First-principles data

According to DFT-PBEsol, orthorhombic CoPd₃ (Pmmn) has a magnetic moment of 0.78 μB per atom. Experimentally, CoPd3 (phase not stated) has a saturation moment per atom of 0.84 μB.